First-principles data

Within DFT (r2SCAN), tetragonal lanthanum platinum borocarbide (LaPt₂B₂C) (#139) (remark: metallic, and in good metals electrons carry most of the heat) is found to have an electronic thermal conductivity by Wiedemann Franz at 300 K of 23 W/(m K), a bulk over shear modulus of 2.51, a longitudinal sound speed of 5.17 km/s, a transverse sound speed of 2.64 km/s, a mean sound speed of 2.95 km/s, a Debye temperature of 369 K and a minimum lattice thermal conductivity of 1.0 W/(m K).
hexagonal HfReSi (#189) was studied in DFT (r2SCAN) (remark: metallic, and in good metals electrons carry most of the heat), where its electronic thermal conductivity by Wiedemann Franz at 300 K equals 16 W/(m K), its bulk over shear modulus equals 1.57, its longitudinal sound speed equals 5.56 km/s, its transverse sound speed equals 3.26 km/s, its mean sound speed equals 3.62 km/s, its Debye temperature equals 430 K and its minimum lattice thermal conductivity equals 1.1 W/(m K).